DFT results

| Compound | Space group | Theory | Calculated band gap [eV] |
|---|---|---|---|
| LiCr3O(PO4)3 | P2_1/m, monoclinic | HSE06 | 1.62 |
| MgMn8Si10O30 | P1 | HSE06 | 1.97 |